Simulation summary

* Ta6CN2 in P-31m, (10-10) surface, ending in Ta2N over Ta2C: r²SCAN surface energy σ 3.03 J/m²
* Lu1.25Gd0.75O3 in Ia-3, random alloy: r²SCAN E_f -3.80 eV per atom
* alpha-Al2O3 in R-3c, Y on Al's site: HSE06 (remark: shallow levels aren't counted) maximum stable defect charge q 1 e, minimum stable charge 0 e
* Ag2CdGeTeSe3 in Cm, F on Te's site, in the growth that favours it most: r²SCAN+rVV10 with HSE06 band edges (remark: further charges may be stable) formation energy with the Fermi level at midgap 1.04 eV
* Zr2ON2 in P1, #1, O-on-N antisite defect (O_N), site 1a at 0.49 0.8 0.52: HSE06 (1+/0) defect level above the top of the valence band 2.64 eV, (1+/0) defect level below the bottom of the conduction band 0.01 eV
* MgZn3O4 in Cm, (11-1) surface, ending in Zn2O2 over MgZnO2, from the bulk band edges: HSE06 ionisation energy 7.14 eV
* SnTaSe4 in C2/c: r²SCAN+rVV10 exfoliation energy per unit area 18.3 meV/Å^2, E_exf 62 meV atom⁻¹, monolayer density of states at the Fermi level 0.19 per eV per atom, monolayer work function 5.56 eV, monolayer thickness excluding van der Waals radii 6.06 Å
* Ta2Ca4O9 in P21/c, #14, O-site N (N_O), site 4e at 0.48 0.21 0.22: r²SCAN with HSE06 band edges (remark: further charges may be stable) (3+/2+) defect level above the top of the valence band 1.21 eV, (3+/2+) defect level below the bottom of the conduction band 4.37 eV, (2+/1+) defect level above the top of the valence band 2.04 eV, (2+/1+) defect level below the bottom of the conduction band 3.54 eV, (1+/0) defect level above the top of the valence band 2.13 eV, (1+/0) defect level below the bottom of the conduction band 3.45 eV
* InO in I4/mmm, #139, In vacancy defect (Vac_In): r²SCAN with HSE06 band edges (remark: further charges may be stable) zero-phonon transition energy for hole capture by the q = 0 defect 0.85 eV, lattice reorganization energy λ (h⁺ capture, initial q = 0) 0.74 eV, average phonon energy ⟨ħω⟩ for hole trapping at a defect of charge 0 34 meV, Huang–Rhys factor S (lower bound, hole capture, q = 0) 22.1, crossing-point barrier for nonradiative multiphonon hole capture by the center in charge state 0 0.00 eV
* YScO2(O2) in Cm, N on O's site, site 2a at 0.78 0 0.66: r²SCAN with HSE06 band edges number of unpaired spins in charge state +1 2, number of unpaired spins in charge state 0 1, number of unpaired spins in charge state -1 0.00
* C4H14CdCl4N2 in P21/c, #14, (001)-oriented surface, HCl-terminated, with H beneath: r²SCAN+rVV10 mean in-plane tensile surface stress 0.0 N/m
* CuEuP in P63/mmc, #194, (10-12)-oriented surface, CuP-terminated, with 2 Eu beneath: r²SCAN surface energy σ 0.99 J/m²